DFT results

Within PBEsol, SnPbGe4Si10 [Amm2] (+0.75% (010) biaxial strain) (remark: doubtful: the gap is so narrow that the bands may be inverted) is found to have a direction-averaged hole mass mh (harmonic mean) of 0.139 m₀.

hexagonal SrNiO3 [P63/mmc] (+2.4% biaxial strain in (11-20), no Poisson relaxation) was studied in r2SCAN (remark: doubtful), where its direction-averaged hole mass mh (harmonic mean) equals 3.861 m₀.

Cs2KRbMg2Cd2Sb4 [Fmm2] was studied in LAK, where its direction-averaged hole mass mh (harmonic mean) equals 0.417 m₀.

delafossite InAgO2 [R-3m] (+2.25% shear strain between [1-100] and [11-20]) was studied in SCAN (remark: doubtful), where its direction-averaged hole mass mh (harmonic mean) equals 0.966 m₀.

Within EV93, BiSbOSe2 [Cmc21] is found to have a direction-averaged hole mass mh (harmonic mean) of 0.525 m₀.

Within rVV10, Ta2Se5 [Pmmn] (-2% (001) biaxial strain) is found to have a direction-averaged hole mass mh (harmonic mean) of 0.543 m₀, an E(ε) − E(0) of 4.532 meV atom⁻¹ and an average in-plane stress (tensile positive) of -1.126 GPa.

Rb2CdGeSe4 [I-4] (under +4.5% shear between [100] and [001]) was studied in SOGGA11, where its direction-averaged hole mass mh (harmonic mean) equals 1.487 m₀.

Within LDA, YAlN2 [C2/m] is found to have a direction-averaged hole mass mh (harmonic mean) of 0.381 m₀.

Within r2SCAN+D3(BJ), C7H4Cl2O [P21] (+3% (001) biaxial strain) is found to have a direction-averaged hole mass mh (harmonic mean) of 2.986 m₀, an E(ε) − E(0) of 1.047 meV atom⁻¹ and an average in-plane stress (tensile positive) of 0.445 GPa.

Within LDA, Cs2TlI3 [Immm] is found to have a direction-averaged hole mass mh (harmonic mean) of 1.385 m₀.

HgBr [I4/mmm] was studied in rev-vdW-DF2, where its direction-averaged hole mass mh (harmonic mean) equals 0.747 m₀.

Within r2SCAN, SrLa2Se2F4 [I4/mmm] is found to have a direction-averaged hole mass mh (harmonic mean) of 0.568 m₀.